DFT results

At the ωB97M-V//ωB97X-D3(BJ) level, the gas-phase dissociation Mg(OH)(hfac)⁻ → Mg(OH) + hfac⁻ (hfac: hexafluoroacetylacetonato) (remark: not checked against measurements) shows a dissociation energy at 0 K of 3.37 eV. At the ωB97M-V//ωB97X-D3(BJ) level, the gas-phase dissociation Si(OMe)3(acac)⁺ → Si(OMe)3⁺ + acac (acac: acetylacetonato) (remark: not checked against measurements) shows a dissociation energy at 0 K of 2.39 eV. According to ωB97M-V//ωB97X-D3(BJ), the gas-phase dissociation MnCp(CO)(N2)⁻ → MnCp(CO)⁻ + N2 (remark: not checked against measurements; spin-contaminated) has a dissociation energy at 0 K of 0.35 eV. At the ωB97M-V//ωB97X-D3(BJ) level, the gas-phase dissociation Co(C2Me2)(CO)2(NO)⁺ → Co(C2Me2)(CO)(NO) + CO⁺ (C2Me2: 2-butyne) (remark: not checked against measurements; spin-contaminated) shows a dissociation energy at 0 K of 8.15 eV. At the ωB97M-V//ωB97X-D3(BJ) level, the gas-phase dissociation ZrCl2(NMe2)⁺ → ZrCl2 + NMe2⁺ (rearranged) (remark: not checked against measurements) shows a dissociation energy at 0 K of 3.03 eV. According to ωB97M-V//ωB97X-D3(BJ), NiPr2 neutral loss (AsCl2(NiPr2)⁻ → AsCl2⁻, gas phase) (remark: not checked against measurements; a ground state's spin is unsure) has a dissociation energy at 0 K of 2.09 eV. According to ωB97M-V//ωB97X-D3(BJ), the gas-phase dissociation CoCp(thf)⁻ (in loosely held pieces) → CoCp⁻ + THF (thf: tetrahydrofuran) (remark: not checked against measurements; a structure keeps a stray imaginary mode; the ion is at best metastable; a dipole-bound anion wouldn't show in this basis) has a dissociation energy at 0 K of 0.12 eV. At the ωB97M-V//ωB97X-D3(BJ) level, the gas-phase dissociation Ni(CO)3(PMe3)⁻ (in loosely held pieces) → Ni(CO)2(PMe3)⁻ + CO (remark: not checked against measurements; the double hybrid and the other functionals disagree; the ion is at best metastable; a dipole-bound anion wouldn't show in this basis) shows a dissociation energy at 0 K of 0.73 eV. According to ωB97M-V//ωB97X-D3(BJ), the gas-phase dissociation TaCl4(NiPr2)⁺ → TaCl3(NiPr2)⁺ + Cl (remark: not checked against measurements; the ion is at best metastable) has a dissociation energy at 0 K of 1.63 eV. According to ωB97M-V//ωB97X-D3(BJ), the gas-phase dissociation NbCl4(OSiMe3)⁻ → NbCl3(OSiMe3) + Cl⁻ (remark: not checked against measurements) has a dissociation energy at 0 K of 2.49 eV. At the ωB97M-V//ωB97X-D3(BJ) level, the gas-phase dissociation of ScCl2(NiPr2)⁺ into ScCl2 + rearranged NiPr2⁺ (remark: not checked against measurements) shows a dissociation energy at 0 K of 0.80 eV. According to ωB97M-V//ωB97X-D3(BJ), the gas-phase dissociation BMe2Ph⁻ → BMe2⁻ + Ph (remark: not checked against measurements; more diffuse functions might bind the anion more) has a dissociation energy at 0 K of 5.01 eV. At the ωB97M-V//ωB97X-D3(BJ) level, the gas-phase dissociation La(NMe2)2(OH)⁻ → La(NMe2)(OH)⁻ + NMe2 (remark: not checked against measurements) shows a dissociation energy at 0 K of 3.04 eV. According to ωB97M-V//ωB97X-D3(BJ), the gas-phase dissociation Sn(OH)(iPr-amd)⁻ → Sn(OH)⁻ + iPr-amd (iPr-amd: N,N'-diisopropylacetamidinato) (remark: not checked against measurements; the ion is at best metastable; a dipole-bound anion wouldn't show in this basis) has a dissociation energy at 0 K of 2.73 eV. According to ωB97M-V//ωB97X-D3(BJ), the gas-phase dissociation NbF4(NEtMe)⁻ → NbF4⁻ + NEtMe (remark: not checked against measurements) has a dissociation energy at 0 K of 3.01 eV. According to ωB97M-V//ωB97X-D3(BJ), the gas-phase dissociation CoCp(NCMe)⁺ (rearranged) → CoCp + MeCN⁺ (NCMe: acetonitrile) (remark: not checked against measurements) has a dissociation energy at 0 K of 7.50 eV. According to ωB97M-V//ωB97X-D3(BJ), the gas-phase dissociation MoO2(NH2)(iPr-amd)⁺ → MoO2(iPr-amd) + NH2⁺ (iPr-amd: N,N'-diisopropylacetamidinato) (remark: not checked against measurements) has a dissociation energy at 0 K of 6.11 eV. According to ωB97M-V//ωB97X-D3(BJ), the gas-phase dissociation NbCl5(SMe2)⁻ → NbCl4(SMe2) + Cl⁻ (remark: not checked against measurements) has a dissociation energy at 0 K of 2.30 eV. According to ωB97M-V//ωB97X-D3(BJ), the gas-phase dissociation Te(NMe2)2⁺ → Te(NMe2) + NMe2⁺ (rearranged) (remark: not checked against measurements) has a dissociation energy at 0 K of 0.36 eV. At the ωB97M-V//ωB97X-D3(BJ) level, the gas-phase dissociation NbF4(OiPr)⁺ → NbF4 + OiPr⁺ (rearranged) (remark: not checked against measurements; the ion is at best metastable) shows a dissociation energy at 0 K of -0.63 eV. According to ωB97M-V//ωB97X-D3(BJ), the gas-phase dissociation IrCp(vtms)(CO)⁺ → IrCp(CO) + SiMe3(vinyl)⁺ (vtms: vinyltrimethylsilane) (remark: not checked against measurements; a ground state's spin is unsure) has a dissociation energy at 0 K of 4.92 eV. According to ωB97M-V//ωB97X-D3(BJ), the gas-phase dissociation Se(OiPr)2⁺ → Se(OiPr)⁺ + OiPr (remark: not checked against measurements) has a dissociation energy at 0 K of 3.01 eV. According to ωB97M-V//ωB97X-D3(BJ), the gas-phase dissociation WO(NMe2)⁺ → WO + NMe2⁺ (rearranged) (remark: not checked against measurements; a ground state's spin is unsure; spin-contaminated) has a dissociation energy at 0 K of 1.99 eV. At the ωB97M-V//ωB97X-D3(BJ) level, the gas-phase dissociation BMe2(OPh)⁺ → BMe(OPh)⁺ + CH3 (remark: not checked against measurements) shows a dissociation energy at 0 K of 1.81 eV. According to ωB97M-V//ωB97X-D3(BJ), the gas-phase dissociation MnCp(CO)(PF3)⁻ → MnCp(PF3)⁻ + CO (remark: not checked against measurements; spin-contaminated) has a dissociation energy at 0 K of 1.64 eV. At the ωB97M-V//ωB97X-D3(BJ) level, the gas-phase dissociation InCl2(iPr-amd)⁺ → InCl2 + iPr-amd⁺ (rearranged) (iPr-amd: N,N'-diisopropylacetamidinato) (remark: not checked against measurements) shows a dissociation energy at 0 K of 1.32 eV. According to ωB97M-V//ωB97X-D3(BJ), the gas-phase dissociation CrO2Et2⁻ → CrO2Et + C2H5⁻ (remark: not checked against measurements; the double hybrid and the other functionals disagree; unsure, as CCSD(T) disagrees) has a dissociation energy at 0 K of 4.71 eV. At the ωB97M-V//ωB97X-D3(BJ) level, the gas-phase dissociation CoCp(CO)(OH2)⁺ → Co(CO)(OH2) + Cp⁺ (remark: not checked against measurements) shows a dissociation energy at 0 K of 5.24 eV. At the ωB97M-V//ωB97X-D3(BJ) level, the gas-phase dissociation PtF(acac)⁻ → Pt(acac)⁻ + F (acac: acetylacetonato) (remark: not checked against measurements) shows a dissociation energy at 0 K of 5.21 eV. According to ωB97M-V//ωB97X-D3(BJ), the dissociation of MgCl(NiPr2)⁻ into Mg(NiPr2)⁻ and Cl in the gas phase (remark: not checked against measurements) has a dissociation energy at 0 K of 4.38 eV. According to ωB97M-V//ωB97X-D3(BJ), the gas-phase dissociation CrCp(NH2)⁺ → CrCp⁺ + NH2 (remark: not checked against measurements) has a dissociation energy at 0 K of 3.34 eV. At the ωB97M-V//ωB97X-D3(BJ) level, the gas-phase dissociation Se(NH2)(OtBu)⁻ → Se(NH2)⁻ + OtBu (remark: not checked against measurements) shows a dissociation energy at 0 K of 1.17 eV.